Calculated properties

crystal  symmetry  case  functional  remark  result
zinc-blende GaSb  -  Mn-on-Ga substitution (Mn_Ga), charge -1, 5 unpaired electrons  DFT-PBEsol  the host's gap nearly or wholly closes in this functional  diagonal element of the isotropic on-site force-constant matrix of Mn 7.3 eV/Å²
wurtzite GaN  -  Mn-on-Ga substitution (Mn_Ga), charge +2, 2 unpaired electrons  hybrid DFT (HSE06)  from a small supercell, whose images affect the defect strongly  Mn self-force constant along the softest principal axis 25.7 eV/Å²; intermediate principal on-site spring constant k_mid of manganese 27.1 eV/Å²; on-site IFC of Mn (stiffest axis) 27.1 eV/Å²
diamond cubic Si  Fd-3m, No. 227  substitutional Mn (Mn_Si), charge +1, 2 unpaired electrons  DFT-PBEsol  from a small supercell, whose images affect the defect strongly; sensitive to a small gap between the defect's levels  Mn self-force constant along the softest principal axis 9.3 eV/Å²; intermediate principal on-site spring constant k_mid of manganese 10.2 eV/Å²; on-site IFC of Mn (stiffest axis) 10.2 eV/Å²